First-principles data

C₃₂H₃₀N₂O₈ (space group P1, no. 1)
functional: HSE
calculated min. direct gap: 2.98 eV
calculated band gap in the presence of spin-orbit coupling: 2.98 eV

silver bismuth niobium oxide (AgBi₅Nb₄O₁₈) (space group Cm, no. 8)
functional: r²SCAN
calculated min. direct gap: 2.71 eV
calculated band gap in the presence of spin-orbit coupling: 2.25 eV

strontium gadolinium osmium oxide (Sr₂GdOsO₆) (space group P2₁/c, no. 14)
functional: HSE
calculated min. direct gap: 2.15 eV

claudetite II (As₂O₃) (space group P2₁/c, no. 14)
functional: HSE
calculated min. direct gap: 4.70 eV
calculated band gap in the presence of spin-orbit coupling: 4.44 eV
observed: band gap = 4.0 eV (monoclinic)